Computed values

Compound  Symmetry  System  Functional  Change in cell volume [%]
Al<sub>2</sub>NP  P3m1  under an applied pressure of 3 GPa  DFT (r2SCAN)  -2.311
Zn<sub>2</sub>Pt<sub>2</sub>Ba  I4/mmm  under an applied pressure of 3 GPa  DFT (r2SCAN)  -3.053
Ag<sub>2</sub>PtPd<sub>3</sub>S<sub>6</sub>  P-3m1  under an applied pressure of 4 GPa  hybrid DFT (HSE06)  -5.840
ZrS2  R-3m  at 1.5 GPa  r2SCAN+D3(BJ)  -4.064
Al<sub>2</sub>GaScN<sub>4</sub>  P4mm  under an applied pressure of 4 GPa  DFT (r2SCAN)  -1.617
SnMg<sub>2</sub>SiN<sub>4</sub>  I-42m  under an applied pressure of 10 GPa  DFT (r2SCAN)  -5.247
RuSrTeO<sub>6</sub>  P312  under an applied pressure of 20 GPa  hybrid DFT (HSE06)  -14.41
IrLa<sub>2</sub>Ca  R3m  under an applied pressure of 4 GPa  DFT (r2SCAN)  -13.28